DFT results

With r2SCAN, we obtain for Pd3FeKO8 [Cm, #8] a magnetization M of 0.00 μB per atom. With r2SCAN, we obtain for RuSr3O6 [R-3, #148] a magnetization M of 0.20 μB per atom. Calculations on Gd5C2Cl9 [P21/c, #14] with r²SCAN+rVV10 yield a magnetization M of 0.44 μB per atom. Calculations on In4AuLa5 [P4/mmm, #123] with r2SCAN yield a magnetization M of 0.04 μB per atom. Calculations on V6Si5 [Ibam] with r2SCAN yield a magnetization M of 0.12 μB per atom. Calculations on K2Na3OsO6 [C2/m] with r2SCAN yield a magnetization M of 0.00 μB per atom. With r²SCAN+rVV10, we obtain for C12H12CuN2O6 [Cc, #9] a magnetization M of 0.00 μB per atom. With r2SCAN, we obtain for FeBi4S7 [C2/m, #12] a magnetization M of 0.00 μB per atom.